rev-vdW-DF2 run on RuCrBr6 (C2/m) finished: electronic density of states near the Fermi level (within about 0.2 eV) = 0.651 states/eV per atom, near-E_F spin polarization = -42.06 %, maximum local spin moment = 3.084 μB
DFT (r2SCAN) run on ordered Cr4In0.5Ga0.5 (P4/m), +3% [110]/[001] shear strain finished: electronic density of states near the Fermi level (within about 0.2 eV) = 0.102 states/eV per atom, maximum local spin moment = 2.351 μB
DFT (r2SCAN) run on Ti2Nb3Ru5 (P4/mmm), +1.5% shear strain between [001] and [110] finished: electronic density of states near the Fermi level (within about 0.2 eV) = 0.875 states/eV per atom, E(ε) − E(0) = 0.826 meV per atom, shear stress = 1.181 GPa
DFT-LDA run on NpPd2Si2 (I4/mmm), +1.2% biaxial strain in the (110) plane (remark: not the ground state) finished: electronic density of states near the Fermi level (within about 0.2 eV) = 2.106 states/eV per atom, near-E_F spin polarization = 67.37 %, maximum local spin moment = 3.358 μB